Calculated properties

## NbW2 (I4/mmm), (102) surface
r²SCAN results
surface formation energy: 3.45 J m⁻²

## SrCuP<sub>3</sub> (012) surface (P2<sub>1</sub>2<sub>1</sub>2<sub>1</sub>)
r²SCAN results
surface formation energy: 0.62 J m⁻²

## Si<sub>13</sub>C<sub>14</sub>P (0001) surface (R3)
r²SCAN results
surface formation energy: 3.57 J m⁻²

## (011̄)-oriented MnTiGeO₅ surface (P1̄, #2)
r2SCAN+U results
surface formation energy: 1.03 J m⁻²

## TiTa4N6 (P6322), (11-23) surface
r²SCAN results
surface formation energy: 2.51 J m⁻²

## Mn5FeAs4 (C2/m), (31-1) surface
r²SCAN results
surface formation energy: 0.83 J m⁻²

## Li<sub>3</sub>Co<sub>4</sub>Si<sub>8</sub> (221) surface (Pm-3m), spin-paired calculation
PBEsol results
surface formation energy: 1.07 J m⁻²

## Hg3AlSn2F9 (C2/m), (11-1) surface
r²SCAN results
remark: perhaps lowered by a distortion
surface formation energy: 0.13 J m⁻²

## Sc<sub>2</sub>Al<sub>5</sub>Si (001) surface (P4/mmm)
r2SCAN+rVV10 results
surface formation energy: 1.24 J m⁻²

## AgSi<sub>2</sub>As<sub>3</sub> (010) surface (Cc)
r2SCAN+rVV10 results
surface formation energy: 0.80 J m⁻²

## Bi<sub>2</sub>Ta<sub>3</sub>Te<sub>5</sub> (321) surface (I-43m)
r2SCAN+rVV10 results
remark: may be polar
surface formation energy: 1.08 J m⁻²

## ZnAl<sub>3</sub> (100) surface (Pm-3m)
r²SCAN results
surface formation energy: 1.01 J m⁻²